We ran harmonic transition-state theory on rev-vdW-DF2 on the splitting of surface-bound CH<sub>3</sub>CH(CH<sub>3</sub>)OH into surface-bound CH<sub>3</sub>CH(CH<sub>2</sub>)OH and H on the ruthenium (0001) surface already carrying 1.9 ethylcyclopentadienyl ligands per square nanometer (surface cell area 1.59 nm²) (remark: this method missed its lab check on clean surfaces' barriers; any barrier to entering the layer is left out; may be too fast, as any rise to the separated fragments isn't counted) and found that its log10(s<sub>r</sub>) at 300 °C, with s<sub>r</sub> the reactive sticking coefficient without blocking by the layer is -4.8.